Calculated properties

O6RhRu2 [P21/c] by r²SCAN -> largest atomic magnetic moment 0.69 Bohr magnetons, μ_0M_s 0.00 T, Fermi-level spin polarization magnitude 0.00 %, magnetic energy difference ΔE = E_other − EFM (lowest-energy other order) -35 meV per magnetic atom
SnTa2O6 [C2/c] by derived from VASP (r2SCAN) and from the RPA on formation and cohesion (on r2SCAN's orbitals) -> ΔEf(RPA) − ΔEf(DFT) 0.06 eV/atom
BiFO3Ru [Cc] by r²SCAN -> density ρ 8.02 g/cc, formation energy with respect to competing phases 132 meV per atom, cohesive energy of the solid 4.43 eV/atom
FeRuSi [P-62m] by r²SCAN -> V/N 12.8 A^3/atom
LiO2 [Cccm] by HSE -> theoretical direct gap Eg^dir 2.90 eV, density ρ 1.73 g/cc, formation energy with respect to competing phases 57 meV per atom
BOV3 [Cmcm] by r²SCAN -> density ρ 5.87 g/cc, formation energy with respect to competing phases 121 meV per atom, cohesive energy of the solid 5.80 eV/atom, electronic density of states at the Fermi level N(EF) 0.33 per eV per atom
AgCs [Pm-3m] by r²SCAN -> shear modulus G 5.7 GPa, tensile modulus 14 GPa
MoO [Pm-3m] by r²SCAN -> density ρ 7.98 g/cc, formation energy with respect to competing phases 189 meV per atom, cohesive energy of the solid 5.63 eV/atom, electronic density of states at the Fermi level N(EF) 0.79 per eV per atom
Cu3Ni3Te [Amm2] by r²SCAN -> V/N 14.1 A^3/atom
CrFe2O6 [R3m] by r2SCAN+U -> spin-spiral stabilization energy relative to the most stable collinear configuration 11.4 meV per magnetic atom, spin rotation per unit length along the spiral propagation direction 357 ° per nm, pitch length of the magnetic spiral 10 Å, deviation from collinearity of the nearest mutually rotated spins in the spin spiral 62 degrees
Cr2Mn [P-3m1], (20-21) surface by r2SCAN+rVV10 -> E_vac − EF 3.80 eV
La4AsO2 [P3] by r2SCAN+rVV10 -> ΔEf -2.22 eV/atom
BaGeNi2 [Pmmn] by PBEsol+DMFT at 600 K with a fixed double counting -> relative DMFT spectral weight of the magnetic ions at the poorer gap edge (taken as 0 for no gap or a gap set by a wide band) 0.00 %
Sb2Si3S6 [P-1] by r2SCAN+rVV10 -> ΔEf -0.58 eV/atom
Bi2CdInNa [P2/m], (110) surface plane by r2SCAN+rVV10 -> surface formation energy 0.42 J m-2
BiOSSbSe [P4/nmm], (112) surface plane by r2SCAN+rVV10 (remark: perhaps lowered by a distortion) -> surface formation energy 0.28 J m-2
Cl8Fe2Ge2O3 [P-3] by the RPA on the spins' coupling (on r2SCAN+U's orbitals) -> E_AFM − EFM (RPA) -399 meV per magnetic atom, single-anion-mediated magnetic coupling from the RPA -133.2 meV
BY4 [P2/m] by r²SCAN (remark: the magnetic order is undecided) -> magnetic moment 0.00 μB/atom
GaMoO3 [P63/mmc] by r2SCAN+U -> density ρ 6.33 g/cc, formation energy with respect to competing phases -7 meV per atom
ThNI [R-3m] by HSE -> theoretical band gap 2.76 eV
BaTe6W2Zn [Cmcm] by r²SCAN -> magnetic moment 0.00 μB/atom
GdN4NbSi [Pna21] by r²SCAN (remark: the magnetic order is undecided) -> magnetic moment 1.00 μB/atom
double perovskite CaMnO6Ti2 [P42mc] by r2SCAN+U -> shear modulus G 104 GPa, tensile modulus 262 GPa
BiPd2Sc [Fm-3m] by r2SCAN+rVV10 -> magnetic moment 0.00 μB/atom